Computed values

We ran r2SCAN meta-GGA on orthorhombic CoInSn (Pnma, No. 62) and found that its crystal density is 8.36 g/cc, its E_compound − E_competing phases is 84 meV per atom, its cohesive energy is 3.38 eV/atom and its DOS(E_F) is 0.54 per eV per atom. We ran r2SCAN meta-GGA on zinc-blende GaSb (F-43m) and found that its crystal density is 5.52 g/cc, its E_compound − E_competing phases is -235 meV per atom and its cohesive energy is 2.93 eV/atom. When GaSb (F-43m) is measured, the density is 5.61 g/cm³ (cubic) and the cohesive energy is 3.03 eV per atom (zincblende, heat of atomization at 298 K, from thermochemical data). We ran r2SCAN meta-GGA on η-Mo3Ni3C and found that its crystal density is 9.53 g/cc, its E_compound − E_competing phases is 45 meV per atom, its cohesive energy is 5.54 eV/atom and its DOS(E_F) is 1.10 per eV per atom. We ran r2SCAN meta-GGA on MgOsO4 (Cmmm) and found that its crystal density is 7.12 g/cc, its E_compound − E_competing phases is 5 meV per atom and its cohesive energy is 5.26 eV/atom. When monoclinic PrEr3S6 (P2_1/m, No. 11) is calculated with HSE06 hybrid DFT, the crystal density is 5.97 g/cc and the E_compound − E_competing phases is -9 meV per atom. We ran r2SCAN meta-GGA on orthorhombic YPtCu (Cmcm, No. 63) and found that its crystal density is 10.34 g/cc, its E_compound − E_competing phases is 41 meV per atom, its cohesive energy is 5.43 eV/atom and its DOS(E_F) is 0.45 per eV per atom. We ran r2SCAN+U+rVV10 on Rb2Zn(SO4)2·6H2O (P21/c) and found that its crystal density is 2.71 g/cc and its E_compound − E_competing phases is -9 meV per atom. In experiments on Rb2Zn(SO4)2·6H2O (P21/c), the density is 2.5905 g/cm³ (293 K). We ran r2SCAN meta-GGA on Na4(O2)3 (R3c) (no spin) and found that its crystal density is 2.66 g/cc, its cohesive energy is 3.08 eV/atom and its DOS(E_F) is 1.337 per eV per atom. We ran r2SCAN+rVV10 on orthorhombic InVO4 (Cmcm, No. 63) and found that its crystal density is 4.77 g/cc, its E_compound − E_competing phases is -55 meV per atom and its cohesive energy is 5.48 eV/atom. Measurements on InVO4 (phase not stated) find a density of 4.61 g/cm³ (crystalline phase). We ran r2SCAN+U on CaV3O8 (C2/m) and found that its crystal density is 3.34 g/cc and its E_compound − E_competing phases is 18 meV per atom. When Mn3Ge2 (R-3m) is calculated with r2SCAN meta-GGA, the crystal density is 6.83 g/cc, the E_compound − E_competing phases is 64 meV per atom, the cohesive energy is 3.61 eV/atom and the DOS(E_F) is 0.41 per eV per atom. When MnPt (P4/mmm) is calculated with r2SCAN meta-GGA, the crystal density is 14.11 g/cc, the E_compound − E_competing phases is -173 meV per atom, the cohesive energy is 5.21 eV/atom and the DOS(E_F) is 0.09 per eV per atom. We ran r2SCAN meta-GGA on orthorhombic ZrFeAl (Amm2, No. 38) and found that its crystal density is 5.96 g/cc, its E_compound − E_competing phases is 9 meV per atom, its cohesive energy is 5.05 eV/atom and its DOS(E_F) is 0.64 per eV per atom. We ran r2SCAN meta-GGA on hexagonal Nb4Fe3 (P6/mmm, No. 191) and found that its crystal density is 8.42 g/cc, its E_compound − E_competing phases is 20 meV per atom, its cohesive energy is 5.68 eV/atom and its DOS(E_F) is 0.91 per eV per atom. We ran r2SCAN meta-GGA on Sr3Sn2O7 (Cmcm) and found that its crystal density is 5.97 g/cc, its E_compound − E_competing phases is 1 meV per atom and its cohesive energy is 5.22 eV/atom. When orthorhombic ZrSbSe (Immm, No. 71) is calculated with HSE06+D3, the crystal density is 7.39 g/cc and the E_compound − E_competing phases is -3 meV per atom. We ran r2SCAN meta-GGA on CuScSeS (P3m1) and found that its crystal density is 4.63 g/cc, its E_compound − E_competing phases is 15 meV per atom and its cohesive energy is 4.72 eV/atom. When Zr2NiP (P21/m) is calculated with r2SCAN meta-GGA, the crystal density is 6.76 g/cc, the E_compound − E_competing phases is -34 meV per atom, the cohesive energy is 5.93 eV/atom and the DOS(E_F) is 0.59 per eV per atom. We ran HSE06 hybrid DFT on Li4Fe3AlO8 (P-4m2) and found that its crystal density is 4.18 g/cc and its E_compound − E_competing phases is 24 meV per atom. When monoclinic Y2V3O9 (P2_1, No. 4) is calculated with r2SCAN+U, the crystal density is 4.94 g/cc and the E_compound − E_competing phases is 108 meV per atom. We ran r2SCAN meta-GGA on pyrochlore Ca2Ru2O7 and found that its crystal density is 4.94 g/cc, its E_compound − E_competing phases is 9 meV per atom and its cohesive energy is 5.31 eV/atom. We ran r2SCAN meta-GGA on CsCl-type SrO and found that its crystal density is 5.76 g/cc, its E_compound − E_competing phases is 381 meV per atom and its cohesive energy is 4.91 eV/atom. Measurements on SrO (Fm-3m) find a cohesive energy of 5.19 eV per atom. Measurements on SrO (cubic, Fm-3m) find a density of 5.1 g/cm³ (298 K). We ran r2SCAN meta-GGA on tetragonal CuAlGeTe4 (I-4, No. 82) and found that its crystal density is 5.37 g/cc, its E_compound − E_competing phases is -3 meV per atom and its cohesive energy is 3.19 eV/atom. When rhombohedral AlGeSe (R-3m, No. 166) is calculated with rev-vdW-DF2, the crystal density is 4.02 g/cc and the E_compound − E_competing phases is 12 meV per atom.